First-principles data

RPBE run on Al₅AgTe₈ [F4̄3m] (remark: doubtful) finished: density of states within about 0.4 eV of the Fermi level = 0.084 states/eV per atom
r²SCAN run on W3MoGeSi7 [Amm2] finished: density of states within about 0.4 eV of the Fermi level = 0.109 states/eV per atom
GGA-PBEsol run on NbZr₆N₇ [R3̄m], under biaxial strain of -1.5% in the (0001) plane finished: density of states within about 0.4 eV of the Fermi level = 0.327 states/eV per atom, energy relative to the unstrained cell = 7.493 meV/atom, mean in-plane stress, positive in tension = -7.114 GPa
GGA-PBEsol run on NbTi₇N₈ [C2/m], -2% strain applied along the [100] axis finished: density of states within about 0.4 eV of the Fermi level = 0.414 states/eV per atom, energy relative to the unstrained cell = 4.843 meV/atom, uniaxial stress, positive in tension = -8.116 GPa
GGA-PBEsol run on β-PdBi, under biaxial strain of +1.6% in the (100) plane finished: density of states within about 0.4 eV of the Fermi level = 0.454 states/eV per atom, energy relative to the unstrained cell = 2.454 meV/atom, mean in-plane stress, positive in tension = 1.184 GPa
GGA-PBEsol run on Mo₂W₂BP [P2₁], +1% strain applied along the [100] axis finished: density of states within about 0.4 eV of the Fermi level = 0.547 states/eV per atom, energy relative to the unstrained cell = 1.512 meV/atom, uniaxial stress, positive in tension = 3.545 GPa
GFN1-xTB (tight binding) run on Ti₃ZrSe₈ [Cmmm] (remark: doubtful: it relaxed to a cell whose proportions differ from the given one's by over 8%) finished: density of states within about 0.4 eV of the Fermi level = 0.894 states/eV per atom
GFN1-xTB (tight binding) run on WNbS₄ [P3̄m1], (0001) plane strained biaxially by -2.25%, remaining dimensions unchanged finished: density of states within about 0.4 eV of the Fermi level = 0.503 states/eV per atom